Computed values

Within r2SCAN+rVV10, a substrate-free Hf₀.₅Zr₀.₅O₂ film with a thickness of 12 cation layers, cut parallel to the (001) plane of the polar Pca21 crystal (polar axis c, Hf and Zr in alternate planes, with 2 H2O taken up on each face and 1 × (H⁺ taken off on the positive face and H⁺ added on the negative face) per 26 Å² cell) (remark: not checked against measurements) is found to have an average metal–oxygen bond distance for O bonded to 2 cations at the positively poled surface of 2.02 angstrom, a ⟨q_Bader⟩ of O_2c at the positive polar surface of -1.30 e, a mean length of the bonds from OH to its 2 coordinating metal ions at the positive polar termination of 2.17 angstrom and an average Bader charge of OH coordinated to 2 cations on the positively polarized surface of -0.69 e.

a substrate-free HfO₂ film with a thickness of 6 cation layers, cut parallel to the (001) plane of the polar Pca21 crystal (polar axis c, 1×2 cell, with 2 × (OH⁻ added on the positive face and H⁺ added on the negative face) per 52 Å² cell) was studied in r2SCAN+rVV10 (remark: not checked against measurements), where its average metal–oxygen bond distance for O bonded to 2 cations at the positively poled surface equals 1.98 angstrom, its ⟨q_Bader⟩ of O_2c at the positive polar surface equals -1.28 e, its average metal–oxygen bond distance for O bonded to 3 cations at the positively poled surface equals 2.17 angstrom, its ⟨q_Bader⟩ of O_3c at the positive polar surface equals -1.27 e, its average metal–oxygen bond distance for O bonded to 4 cations at the positively poled surface equals 2.22 angstrom and its ⟨q_Bader⟩ of O_4c at the positive polar surface equals -1.37 e.

Within r2SCAN+rVV10, a slab model of the tetragonal ZrO₂ (001) surface (P42/nmc, free-standing, 6 cation layers) (indexed on a 3.6 × 3.6 × 5.2 Å cell, with 2 H2O taken up on each face per 26 Å² cell) (remark: not checked against measurements; the film left that phase as it relaxed, and what it became depends on the search) is found to have a mean surface M–(μ_2-O) bond distance of 2.03 angstrom, an average net atomic charge (Bader) of surface oxygen with 2 cation neighbors of -1.27 e, a mean surface M–(μ_3-O) bond distance of 2.09 angstrom, an average net atomic charge (Bader) of surface oxygen with 3 cation neighbors of -1.31 e, an average bond length d_avg between surface OH and its 2 coordinating cations of 2.19 angstrom and a ⟨q_Bader⟩ of μ_2-OH at the surface of -0.70 e.